| crystal | symmetry | functional | remark | RPBE activation energy for CO2 dissociation from the gas phase [eV] | ΔE‡(CO2* dissociation, RPBE) [eV] | RPBE energy of the CO2 dissociation transition state relative to the gas-phase molecule and clean surface [eV] | RPBE dissociative adsorption energy of CO2 (adjacent fragments) [eV] |
|---|---|---|---|---|---|---|---|
| MgNi8Zn10Ga2Ge3 (110) surface | Cm | RPBE | on the MgZn3 side of (110), C next to Zn, O to Mg and Zn | 0.54 | 0.69 | 0.54 | 0.13 |